Calculated properties

Crystal  Case  Functional  Remark  Result
Hf0.5Zr0.5O2:Mg,Ta (3.12 and 6.25 cat%, respectively) in the monoclinic P21/c phase  unstressed, disorder represented by a single Zr15Hf14Ta2MgO64 quasirandom cell  HSE06 on r2SCAN+rVV10 geometries  not checked against measurements  ΔE_HOMO relative to the polar Pca2_1 phase, aligned at the anions 0.00 eV; conduction-band offset relative to the polar Pca21 phase (anion-aligned) -0.13 eV
α-phase Al2O3(0001), bare  recoil ejection of Al from the surface, kicked atom Al, the highest in the slab, with 3 Al-O bonds to the surface, launched at 50° to the outward surface normal, azimuth random among open directions, cell area 1.37 nm², 0 K  PBEsol on r2SCAN geometries  not checked against measurements  rigid dissociation energy for loss of neutral Al (no atoms relaxed) 14.70 eV
bare Mo(110)  band of the rock of CH3 bonded to Mo and Si (the 3rd highest in wavenumber of 3 such; one mode per cell) at the reacting site before the step Cl* + SiMe3* → SiMe3Cl (earlier: SiMe3Cl dissociates at its bond to Cl), 1.1 nm² cell  rev-vdW-DF2  such values missed their lab check in r2SCAN+rVV10  ω_harm 696 cm-1
amorphous indium zinc oxide with an atomic In:Zn ratio of 1:2  Zn atom (bonded to 4 O; 3.39 Å from the defect) at an O vacancy (charge 0; the missing O was bonded to 1 In and 3 Zn; nearest metals Zn at 1.5 Å, Zn at 1.7 Å, Zn at 1.8 Å, In at 2.8 Å and In at 2.9 Å)  HSE06 on r2SCAN geometries  such values missed their lab check; a learned potential made the glass  nuclear quadrupole coupling constant C_Q of ⁶⁷Zn 16.7 MHz
V_O near the Al2O3/GaN(0001) interface  Ga-face (0001) GaN/a-Al2O3 interface 1, 2.7 Å into the Al2O3  HISS  one site in one model; shallow levels aren't counted; includes a wider rearrangement of the stack; a nearby site is lower; a lower state of another sort isn't counted; a lower structure may be missing  energetically favoured charge state with EF at the top of the GaN valence band 2 e; stable defect charge state at EF = EC of GaN 0.00 e
amorphous gallium zinc oxide with an atomic Ga:Zn ratio of 1:5  O atom (neighbours Ga at 1.87 Å (which has 4 O), Zn at 1.96 Å (4 O), Zn at 1.99 Å (4 O), Ga at 2.21 Å (5 O)), undefected host, quenched structure no. 6, broadening width 1 eV, energies corrected to reproduce the experimental peak in ZnO  r2SCAN with half a core hole  such values missed their lab check; a learned potential made the glass  oxygen K-edge photoabsorption onset (defined by σ reaching 0.25 Mb) 532.27 eV; O K-edge XAS centroid (528–548 eV) 538.91 eV; X-ray absorption peak energy Ep (O K edge, 1st of 3 peaks) 537.0 eV; O K-edge absorption peak energy (2nd of 3 peaks) 540.5 eV; O K-edge XAS peak energy E_peak (3rd of 3) 545.9 eV
reaction Si3H8* → SiH3SiH2* + SiH3* on Ru/Si-terminated CsCl-type RuSi(110) precovered with 2.1 tmm per nm²  0.97 nm² cell, tmm: trimethylenemethane  r2SCAN+rVV10//rev-vdW-DF2  the same calculation in rev-vdW-DF2 missed its lab check on clean surfaces' barriers; the barrier may be far too high, as the path may not begin at the reactant's lowest pose; the layer rearranges into a higher form than its reference, and a lower one may exist  transition-state level on the energy profile, with the gas-phase reactant as zero -1.66 eV
initially adsorbate-free Cu(111) slab with O added at an areal density of 1.5 nm⁻²  recoil ejection of Cu from the surface, θ = 0° kick along the outward normal to Cu, anchored by 9 Cu-Cu and 1 Cu-O bonds, 1.09 Å below the highest atom, 0.66 nm² cell, 0 K  r2SCAN molecular dynamics  this method missed its lab check on differences between elements' cohesive energies; it probably has to squeeze past another atom; from the kinematics of one elastic head-on hit from behind, so not a sputtering threshold  kinematic minimum of the He ion energy for producing the threshold recoil 27.3 eV; kinematic minimum of the Ne ion energy for producing the threshold recoil 8.31 eV; kinematic minimum of the Ar ion energy for producing the threshold recoil 6.41 eV; kinematic minimum of the Kr ion energy for producing the threshold recoil 6.20 eV; kinematic minimum of the Xe ion energy for producing the threshold recoil 6.92 eV; threshold electron energy for knock-on ejection 153 keV